[GGA-PBEsol] Mg2BiAsP2 (P1, No. 1) (remark: doubtful: the cell and its end members may not have kept one structure): mixing energy relative to Mg2AsP3 and Mg2Bi3As in the C2 structure = 20.54 meV atom⁻¹
[GGA-PBEsol] Mg2Bi2AsP (C2, No. 5) (remark: doubtful: the cell and its end members may not have kept one structure): mixing energy relative to Mg2AsP3 and Mg2Bi3As in the C2 structure = 22.37 meV atom⁻¹